Calculated properties

Calculations on monoclinic CdCsClBr₂ [P2₁/m] with r2SCAN meta-GGA yield a formation energy of -1.63 eV atom⁻¹. With DFT-LDA, we obtain for L21 GaCo₂Ta (-3.6% (001) biaxial strain) a net magnetization of 0.23 μ_B/atom. In experiments on unstrained Mg2SiO4 (forsterite, Pnma), the band gap is 7.8 eV. With GW (G0W0 from r2SCAN), we obtain for trigonal Mg₂SiO₄ [P-3m1] (+0.5% (0001) biaxial strain) a computed energy band gap of 7.80 eV. Calculations on monoclinic W₂Mo₂Se₇S [Cm] (uniaxially strained by -1% along [001]) with rVV10 yield a lowest zone-center optical phonon frequency (negative if imaginary) of 22.84 cm-1. With PBEsol+SOC, we obtain for tetragonal ZnCoMn₂ [P4mm] a net magnetization of 1.67 μ_B/atom. Calculations on trigonal GaIn₂NAs₂ [P3m1] with SevenNet-l3i5 (machine-learned potential) yield a lowest zone-center optical phonon frequency (negative if imaginary) of 40.85 cm-1. Calculations on tetragonal Rh₂Pt₅Ni [I4/mmm] with r2SCAN meta-GGA yield a formation energy of -0.04 eV atom⁻¹. Calculations on NaAgLiRhH6 [F-43m] with DFT (PBEsol) (remark: doubtful: the cell and its end members may not have kept one structure) yield an energy relative to the composition-weighted average of Na₂LiRhH₆ and Ag₂LiRhH₆ in their Fm-3m forms of -8.596 meV atom⁻¹.